Calculated properties

Al5As3S3 (Pmm2), (100) surface; r2SCAN; surface energy: 0.71 J/m2
GaZr2N (#194); r2SCAN; net magnetic moment: 0.00 μB/atom
AlSI (#29); r2SCAN; volume: 32.6 Å³/atom
Mo3CsS3 (#176); r2SCAN; volume: 24.3 Å³/atom
Ba2P7Cl (#11); r2SCAN; shear modulus: 10 GPa; Young's modulus: 28 GPa
FeMnB2 (#38), double counting: fixed, bands: pbesol, kelvin: 300; PBEsol+DMFT at 300 K with a fixed double counting, paramagnetic; paramagnet's gap by DMFT: 0.0 eV; mass enhancement by DMFT: 4.80; electronic heat capacity coefficient γ by DMFT, per formula unit: 107.3 mJ/(mol K²); paramagnet's largest lasting local moment along one axis by DMFT: 1.40 μB; largest instantaneous local moment along one axis by DMFT: 2.39 μB
Nb4O5 (#65); r2SCAN; density: 6.76 g/cm³; energy above competing phases: 32 meV/atom; cohesive energy: 6.83 eV/atom; states at Fermi level: 0.24 per eV per atom
rock-salt RbI (Fm-3m); the RPA on a second structure type (on r2SCAN's orbitals); relative energy of the zinc-blende form by the RPA: 153 meV per atom
AlLiRb2H6 (#164); r2SCAN; bulk modulus: 20 GPa
Ba2TeCl2 (#164), ion: Cl, by: vacancy, directions: 1; a learned potential (on structures that it relaxed and DFT didn't); migration barrier for Cl by vacancies along the easiest path, by a learned potential: 0.25 eV
Al2CS (I-42d); G0W0 from HSE06; least direct gap by G0W0 from HSE06: 3.18 eV; excess of the least direct gap over the band gap by G0W0 from HSE06: 0.00 eV
(100)-oriented Mg2TeSe surface (#115); r2SCAN; surface energy: 0.43 J/m2
SrCa(CO3)2 (Pmc21); HSE06; calculated least direct gap: 6.89 eV
FeSi-type CrGe, double counting: fixed, bands: r2scan, kelvin: 600; r2SCAN+DMFT at 600 K with a fixed double counting, paramagnetic; paramagnet's gap by DMFT: 0.0 eV; paramagnet's largest lasting local moment along one axis by DMFT: 0.78 μB; largest instantaneous local moment along one axis by DMFT: 2.14 μB
palladinite (PdO); r2SCAN+rVV10; net magnetic moment: 0.00 μB/atom
BaBe2P2O8 (#164); r2SCAN0; volume: 12.5 Å³/atom
(010)-oriented HgRhLa surface (#63); r2SCAN; surface energy: 0.89 J/m2
Mg2Ge2SbP3 (#5); AFQMC on cohesion (against r2SCAN); correction by AFQMC to the cohesive energy: 0.08 eV per atom
cubic ZrMgF6; the RPA on the volume (on r2SCAN's orbitals); volume by the RPA: 15.86 Å³ per atom
HoCrO3 (Pnma); r2SCAN (remark: 4f moments left out); net magnetic moment: 0.00 μB/atom
(130)-oriented Ga5ZnTi4 surface (#83); r2SCAN; surface energy: 1.73 J/m2
(02-21)-oriented Fe6LiGe4 surface (#166); r2SCAN; work function: 4.50 eV
CuGeAsSe (#160); HSEsol; volume: 21.2 Å³/atom
(10-13)-oriented AlMg2Sm3 surface (#164); r2SCAN; surface energy: 1.08 J/m2